DFT results

- SnGe7C2 (I-4m2), +0.75% uniaxial strain along [100]: DFT-PBEsol (remark: doubtful) D(E) averaged from about 0.2 eV below to about 0.2 eV above EF 0.165 states/eV per atom
- intermetallic ZrCo2In (Fm-3m): rev-vdW-DF2+SOC D(E) averaged from about 0.2 eV below to about 0.2 eV above EF 0.471 states/eV per atom, maximum spin magnetic moment on a single atom 0.594 μB, highest atom-resolved orbital moment mL in absolute value 0.026 μB